Simulation summary

crystal & symmetry & method & formation energy [eV/atom] & experiment \\
\hline
magnesium cadmium zinc oxide Mg2CdZnO4 & C2/m, monoclinic & PBEsol & -2.0 & - \\
MnS2 & Pa-3 & PBE & -0.5 & MnS2 (hauerite, Pa-3): formation enthalpy = -223.8 kJ/mol (298 K) \\